First-principles data

In3GaN2As2 (Cm), +1% biaxial strain in the (010) plane, other dimensions held by DFT-r2SCAN → strain energy per atom 2.664 meV/atom, average in-plane stress (σxx + σyy)/2 (tensile > 0) 2.088 GPa
CaHOF (R3m), +0.8% biaxial strain in the (0001) plane by DFT-r2SCAN → strain energy per atom 0.704 meV/atom, average in-plane stress (σxx + σyy)/2 (tensile > 0) 1.023 GPa
Zr2CoNi (P21/m), +1% biaxial strain in the (001) plane by EAM (force field) (remark: doubtful: it relaxed to a cell whose proportions differ from the given one's by over 8%) → strain energy per atom 1.104 meV/atom, average in-plane stress (σxx + σyy)/2 (tensile > 0) 1.120 GPa
3R-MoS2 (R3m), -1.6% biaxial strain in the (0001) plane by rev-vdW-DF2 → strain energy per atom 8.013 meV/atom, average in-plane stress (σxx + σyy)/2 (tensile > 0) -4.571 GPa
tetragonal perovskite SrHfO3, +0.75% biaxial strain in the (110) plane by PET-OMat-S (machine-learned potential) → strain energy per atom 1.762 meV/atom, average in-plane stress (σxx + σyy)/2 (tensile > 0) 2.673 GPa
RbLi2BiBr3Cl3 (P1), +1% biaxial strain in the (100) plane by DFT (LDA) → strain energy per atom 0.555 meV/atom, average in-plane stress (σxx + σyy)/2 (tensile > 0) 0.292 GPa
rocksalt SnTe (Fm-3m), +3% uniaxial strain along [110], other dimensions held by DFT-r2SCAN → strain energy per atom 7.135 meV/atom, tension-positive uniaxial stress 2.285 GPa
BeCdZn2S4 (R3m), -3% biaxial strain in the (0001) plane by DFT-r2SCAN → strain energy per atom 16.01 meV/atom, average in-plane stress (σxx + σyy)/2 (tensile > 0) -4.538 GPa
SrCu2SiS4 (I-42m), +2.4% biaxial strain in the (001) plane by DFT-r2SCAN → strain energy per atom 5.876 meV/atom, average in-plane stress (σxx + σyy)/2 (tensile > 0) 2.066 GPa
rhombohedral Ca3SiO5, -2.4% biaxial strain in the (10-10) plane by DFT-PBEsol → strain energy per atom 9.532 meV/atom, average in-plane stress (σxx + σyy)/2 (tensile > 0) -4.889 GPa
CuAu-type CuInSe2, -3% biaxial strain in the (001) plane by DFT-PBEsol → strain energy per atom 9.476 meV/atom, average in-plane stress (σxx + σyy)/2 (tensile > 0) -2.107 GPa
CsZn4P3 (P4/mmm), +1.2% uniaxial strain along [001] by MACE-MPA-0 (machine-learned potential) → strain energy per atom 0.315 meV/atom, tension-positive uniaxial stress 0.382 GPa
Al3NPAs (P3m1), +1% biaxial strain in the (11-20) plane by DFT-HSE06 → strain energy per atom 2.924 meV/atom, average in-plane stress (σxx + σyy)/2 (tensile > 0) 1.454 GPa
Ba2BeN2 (I4/mmm), -0.75% uniaxial strain along [100] by MACE-MPA-0 (machine-learned potential) → strain energy per atom 0.238 meV/atom, tension-positive uniaxial stress -0.500 GPa
Ga3BP4 (R3m), +1% uniaxial strain along [0001] by BEEF-vdW → strain energy per atom 1.106 meV/atom, tension-positive uniaxial stress 1.904 GPa
hexagonal diamond Si (P63/mmc), -0.5% uniaxial strain along [0001] by WC → strain energy per atom 0.307 meV/atom, tension-positive uniaxial stress -0.985 GPa